sodium lithium sulfide NaLiS [P4/nmm, tetragonal], Pb_Na, 25% Pb doping | r²SCAN | theoretical width of the largest electronic gap close to EF 1.360 eV | theoretical electronic gap between occupied and empty levels 0.000 eV